Simulation summary

ωB97M-V/C-PCM//B3LYP-D4 gives the aqueous cleavage of the Sc-O bond of Sc(OH)F(H2O)-OSc(OH)2(H2O) (a cluster model of Sc2O3) by water (3 further explicit waters, in pure water, hydrolysis) (remark: this method missed its lab check; the metal has fewer neighbors than in many solids, so may react far more easily than its film; the metal may hold too few waters; ωB97M-V's barriers on metals are below measured ones; forms with a further bridge, which can be much lower, were left out) a ΔG‡(25 °C, largest rise from reactants or any earlier minimum) of 54.9 kJ mol⁻¹ and a base-10 logarithm of the per-bond Eyring rate (s⁻¹) in neat water at 25 °C of 3.2.

LC-ωPBE-D3(BJ)/SMD//B3LYP-D4 predicts that the aqueous-phase reaction of HF with Si(SiH3)2(OH)-SiH3 (Si cluster model) that breaks the Si-Si bond (3 further explicit waters, etchant at 1 mol/L, associative path) (remark: this method missed its lab check) has a ΔG‡(25 °C, largest rise from reactants or any earlier minimum) of 110.1 kJ mol⁻¹ and a decadic logarithm of the Eyring–Polanyi rate per bond in s⁻¹ at 25 °C with etchant at 1 mol dm⁻³ of -6.5.